Calculated properties

When W incorporated on the Si sublattice (W_Si) in 3C-silicon carbide (F4̄3m) (charge state +2, free-carrier scattering neglected) is calculated with PBEsol (partly with r²SCAN force constants) + T-matrix and Boltzmann transport (remark: the same calculation in r2SCAN missed its lab check on dopants that give free carriers; the defect's scattering is probably a little low; from a small supercell, whose images affect the defect strongly), the κ_lat(300 K) at a defect concentration of 1×10¹⁷ cm⁻³ is 475 W/m·K, the κph (T = 300 K, n_def = 1 × 10¹⁸ cm⁻³) is 435 W/m·K, the kL (300 K, defect conc. 1e19 cm⁻³) is 323 W/m·K and the lattice contribution to the thermal conductivity at 300 K with 1 × 10²⁰ defects per cm³ is 143 W/m·K.